AlAu₅Hf (space group P4/mmm, no. 123) by LDA => formation energy -0.35 eV per atom
Al₄ScTi₂ (space group I4/mmm, no. 139) by TM => formation energy -0.41 eV per atom
La₄Lu₂O₉ (space group P3̄m1, no. 164) by HSE06 => formation energy -3.50 eV per atom
La2YMoO6 (space group P1) by r2SCAN (remark: not the ground state) => formation energy -3.23 eV per atom
TaNbW2C2 (space group P3m1) by r2SCAN => formation energy -0.38 eV per atom
BrI₅P₃Rh₃ (space group P31m, no. 157) by r2SCAN+D3(BJ)-ATM+SOC => formation energy -0.54 eV per atom
AlInO₈Os₂ (space group P1̄, no. 2) by optPBE-vdW => formation energy -1.66 eV per atom
TaTi₂ (space group Cmmm, no. 65) by r2SCAN => formation energy 0.13 eV per atom
AlB2-type ScZn₂ by r2SCAN => formation energy -0.42 eV per atom
CdGeSe₄Zn (space group I4̄, no. 82) by LDA => formation energy -0.43 eV per atom
AlRuTa (space group I4mm, no. 107) by LDA => formation energy -0.43 eV per atom
HfInPd₆ (space group P4/mmm, no. 123) by r2SCAN+SOC => formation energy -0.72 eV per atom
In2Ga2Te3Se3 (space group Cm) by PET-OMat-S+D3(BJ) (machine-learned potential) => formation energy -0.37 eV per atom
HfNi₄Si₄Ta (space group Cmmm, no. 65) by LAK (remark: doubtful: it includes the strain energy of another functional's geometry) => formation energy -0.54 eV per atom
Sc4Ga2CN (space group P-3m1) by HSE06 (remark: doubtful: it includes the strain energy of another functional's geometry) => formation energy -0.99 eV per atom
Cd₂SeTe₃Zn₂ (space group P3m1, no. 156) by WC (remark: doubtful: it includes the strain energy of another functional's geometry) => formation energy -0.39 eV per atom